r2SCAN-D4//PBE0-D3(BJ) gives the gas-phase reaction NH3 → NH2 + H (remark: not checked against measurements) a bond strength as the dissociation enthalpy at T = 298 K of 430.3 kJ/mol.
transition-state theory on optB88-vdW//r2SCAN+rVV10 predicts that the reaction Hf(OiPr)4 → Hf(OiPr)3* + OiPr* (Hf(OiPr)4 = tetraisopropoxohafnium) on amorphous MoO3 with 4.1 OH per nm² (a model of molybdenum's native oxide) (1.46 nm² cell, gas at 10 Pa) (remark: r2SCAN+rVV10 missed its lab check on sticking probabilities; crowded by its periodic images; from a constrained structure, not a true saddle; includes a rearrangement of the surface; one patch of a glass that a learned potential made; the product can fall back, so it assumes a further step that takes 1 s; with estimated vibrations) has a lg(r_net / s⁻¹) per site, competing pathways excluded, T = 150 °C of 1.6, a lg(r_net / s⁻¹) per site, competing pathways excluded, T = 250 °C of 1.3, a lg(r_net / s⁻¹) per site, competing pathways excluded, T = 350 °C of 0.4 and a lg(r_net / s⁻¹) per site, competing pathways excluded, T = 450 °C of -2.0.
rev-vdW-DF2 predicts that MoOCl4(ads) → MoOCl3(ads) + Cl(ads) on Mo(110) at a Zn precoverage of 14.3 nm⁻² (in-plane cell area 1.12 nm²) (remark: DFT didn't follow the whole path) has a TS Mo···Cl distance (bond cleavage) of 2.94 Å, a magnitude of the imaginary vibrational wavenumber at the saddle point, slab kept rigid of 94 cm⁻¹, a net Bader charge on the adsorbate in the activated complex of -1.25 e and a ZPE correction to E_a,fwd of -0.02 eV.
ωB97X-D3(BJ) predicts that the reactant complex of the gas-phase ligand exchange Ni(CH2CHCH2)Cp + Al(CH3)2Cl → NiCpCl + Al(CH2CHCH2)(CH3)2 (singlet) (remark: spin-contaminated) has a ΔS(298 K, 1 bar) relative to separated reactants of -188.8 J/(mol K), a length of the additional Ni-Al bond between the two reactants of 2.92 Å, a MBO(Ni–Al) for the additional bond between reactants 1 and 2 of 0.12, a length of the additional C-Al bond between the two reactants of 2.75 Å, a MBO(C–Al) for the additional bond between reactants 1 and 2 of 0.15 and a Σq_Hirshfeld (atoms of reactant 1) of 0.23 e.
HSE06 on r2SCAN+rVV10 geometries gives a free-standing (100) film of 7 cation layers cut from antipolar orthorhombic (Pbca) ZrO2 (indexed on a 10.1 × 5.3 × 5.1 Å cell, bare) (remark: not checked against measurements) a surface energy σ (mean of both faces) of 1.8 J/m2, an E − E(bulk monoclinic P21/c) of 485.7 meV per cation, a parent bulk phase energy with the monoclinic (P21/c) bulk set to zero of 55.1 meV per cation and a magnitude of the vacuum-level step across the film of 0.10 eV.
r2SCAN+rVV10 predicts that charge-compensated Be-doped tetragonal ZrO2 (P42/nmc) with Be on 3.12% of cation sites and vacancies on 1.56% of O sites (-2% biaxial strain relative to the polar phase's (001) plane, lowest-energy orientation for this phase, one Zr31BeO63 SQS cell) has a Be effective coordination number of 3.9, an average bond distance of Be to its bonded neighbors of 1.676 Å, a Zr effective coordination number of 6.7, an average bond distance of Zr to its bonded neighbors of 2.143 Å, an O effective coordination number of 3.3 and an average bond distance of O to its bonded neighbors of 2.118 Å.
r²SCAN predicts that an O atom (neighbours Zn at 1.86 Å (which has 3 O), Zn at 1.92 Å (4 O), In at 2.11 Å (5 O); 3.58 Å from the defect) at an O vacancy (charge +1; the missing O was bonded to 2 Ga and 1 Zn; nearest metals Ga at 1.8 Å, Ga at 1.8 Å, Zn at 2.1 Å, Zn at 2.9 Å and Zn at 3.6 Å) in amorphous InGaZnO4 with a low mass density of 5.24 g cm⁻³ (remark: not checked against measurements; a learned potential made the glass; the structure isn't a minimum in HSE06; this form is never the stable one in HSE06) has an A_iso(¹⁷O) of -33.4 MHz, a principal value of A(¹⁷O) with the smallest magnitude of -21.4 MHz, an intermediate-magnitude principal value of the ¹⁷O hyperfine tensor of -21.8 MHz and a largest-magnitude principal value of the ¹⁷O hyperfine tensor of -57.1 MHz.
ωB97X-D3(BJ) predicts that the gas-phase reaction HfCpCl3 + Si(NH2)3 → HfCpCl2 + SiCl(NH2)3 (second reactant: a molecular model of a K centre, which is a threefold Si with an unpaired electron; surface modeled: silicon nitride) has a reaction entropy ΔS_r (298 K, 1 bar) of -7.7 J/(mol K) and a zero-point energy correction to the reaction enthalpy of 3.8 kJ/mol.
rev-vdW-DF2 predicts that out-diffusion of hydrogen at the (0001) face of ruthenium (H_sub → H_ads at 1.7 atoms nm⁻², minimum-energy sites, subsurface site taken within the first 2.15 Å) has a zero-point-exclusive overall barrier height of 0.01 eV, a change in the energy barrier on including zero-point energy of 0 eV and a prefactor of the rate constant at 300 °C of 9.2e+12 s⁻¹.
r2SCAN-D4//ωB97X-D3(BJ) predicts that the gas-phase dissociative electron attachment e⁻ + CoHF2 → CoF2⁻ + H (remark: not checked against measurements) has a 0 K thermochemical threshold energy of -0.36 eV.
optB88-vdW//rev-vdW-DF2 gives the reaction H2* + Br* → HBr* + H* on Si-terminated C49-TiSi2(021) (axes a < c < b) (remark: the same calculation in rev-vdW-DF2 missed its lab check) an E_act vs. separately adsorbed reactants of 1.44 eV.
HSE06 ΔSCF on r2SCAN+rVV10 geometries gives an N atom (in N2, which has no bond to the surface; bonded to N; one of 2 alike) of reacted N2O (split into N2 (with no bond to the surface) and O (on Si)) on H-capped Si(111) with H bonded 1:1 to the top-layer Si atoms (coverage 0.87 × 10¹⁴ cm⁻²) (remark: not checked against measurements; other products may be lower; less sure, as electrons probably drifted into a level that the hole pulls down; a charge-transfer final state, so the main line may lie higher) a N 1s core-level shift with respect to N bound to another N in gaseous N2O of -2.05 eV.
LAK on r2SCAN geometries predicts that Mg-doped ZnO (P63mc, 1.39% of Zn sites substituted, 5.9×10²⁰ cm⁻³) (neutral dopants in a periodic supercell, undoped r2SCAN lattice parameters, without SOC) (remark: not checked against measurements) has a root-mean-square matrix element for electron scattering by dopants, multiplied by the cell volume, at wavevector transfer 0.40 Å⁻¹ and 0.54 eV from the band edge of 26 eV Å³.
CCSD(T)//ωB97X-D3(BJ) gives the gas-phase dissociative electron attachment e⁻ + CFClBr → CFBr⁻ + Cl (remark: not checked against measurements) a 0 K thermochemical threshold energy of 1.22 eV.
HSE06 gives Hf0.5Zr0.5O2 in the tetragonal P42/nmc structure with Gd replacing 3.12% of the cations and F replacing 1.56% of the anions (σ = 0, single SQS configuration, Zr16Hf15GdO63F) (remark: not checked against measurements) a pseudocubic short-axis length of 5.081 Å, a pseudocubic lattice parameter b_pc, with a_pc ≤ b_pc ≤ c_pc of 5.083 Å and a longest pseudocubic lattice parameter of 5.210 Å.
r2SCAN-D4//ωB97X-D3(BJ) predicts that the gas-phase dissociation SiHMe2Cl → SiHMeCl + CH3 (remark: not checked against measurements) has a bond cleavage energy at 0 K of 3.61 eV.
BEEF-vdW on rev-vdW-DF2 geometries gives an ordered monolayer of the sulfonic acid C8H18O3S (R-SO3H → RSO3* + H*, R = octyl, H* on a surface anion) on clean monoclinic HfO2(001) (remark: this kind of calculation missed its lab check; at one density or more, includes a rearrangement of the surface) a surface density that minimises the energy per molecule, of the two values 2.53 and 3.79 of 2.53 molecules/nm².
rev-vdW-DF2 gives the reaction IrH(PF3)4* → IrH(PF3)3* + PF3* on Al/Ir-terminated IrAl(110) (remark: this method missed its lab check; a lower path, on which other bonds change too, may exist) an activation barrier relative to the adsorbed reactant of 0.86 eV and an E_TS − E(gas-phase reactant) of 0.29 eV.
one-shot HSE06 on r2SCAN+rVV10 orbitals and geometries gives a free-standing (001) film of 2 cation layers cut from non-polar orthorhombic (Pbcn) Hf0.5Zr0.5O2 (indexed on a 5.0 × 5.7 × 5.2 Å cell, Hf and Zr in alternate planes, bare) (remark: not checked against measurements; the film left that phase as it relaxed, and what it became depends on the search; the k-mesh can miss a band edge) an ionization energy averaged over both surfaces of 7.86 eV, an electron affinity averaged over both surfaces of 1.96 eV and a theoretical electronic band gap (counting any surface states) of 5.9 eV.
GGA-PBEsol gives interstitial C in Ru2Al3 in I4/mmm (remark: not checked against measurements) a relative formation energy of C (most stable site = 0) under extreme Ru-rich conditions, at which a native defect forms at no energy cost of 0.66 eV, a relative formation energy of C (most stable site = 0) under extreme Al-rich conditions, at which a native defect forms at no energy cost of 0.00 eV and an E_f − E_f,min for C sites at mid-range chemical potentials of 0.00 eV.
ωB97M-V//PBE0-D3(BJ) predicts that the gas-phase reaction PtF2 → PtF + F (remark: not checked against measurements; spin-orbit coupling is treated only roughly) has a bond strength as the dissociation enthalpy at T = 298 K of 413.6 kJ/mol, a Gibbs free energy of reaction at 298 K and 1 bar of 371 kJ/mol, a Gibbs free energy of reaction at 500 K and 1 bar of 343 kJ/mol and a Gibbs free energy of reaction at 700 K and 1 bar of 315 kJ/mol.
LDA on rescaled PBEsol geometries predicts that the step along [1-12] on the (110) surface of cubic Cu (copper) in Fm-3m (unreconstructed, monatomic step, from vicinal (11 9 -1), terrace width 10.3 Å) (remark: rough, as it depends on the slab's thickness; such dipoles came out smaller than the few measured ones) has a step dipole moment per repeat unit (positive when it reduces the work function) of 0.005 D.
PBE0-D3(BJ)//ωB97X-D3(BJ) gives the gas-phase ion-pair formation e⁻ + AcOEt → CH3CH2OCO⁺ + CH3⁻ + e⁻ (parent molecule: ethyl acetate) (remark: not checked against measurements) a 0 K thermochemical threshold energy of 11.06 eV.
a mean-field microkinetic model on RPBE//rev-vdW-DF2 (worse than guessing on published processes) predicts that the thermal ALD cycle Ta(CH3O)5 → purge → Al(CH3)3 → purge for Al3Ta on the Al-terminated (110) surface of Al3Ta (doses: 10 Pa for 2 s then 100 Pa for 10 s, with 5 s purges) (remark: this model missed its lab check; the model has no sink for the precursor's carbon, so any that stays limits growth; saturation is unsure, as dense layers rebuild the surface; no growth of Al3Ta, with solid Al2O3 favoured; that may be false, as this functional puts deposition too far uphill; the co-reactant alone keeps depositing its own metal; not yet steady) has a net Al loading per cycle at T = 300 °C of 0.26 atoms/nm² and a net Ta loading per cycle at T = 300 °C of 0.0067 atoms/nm².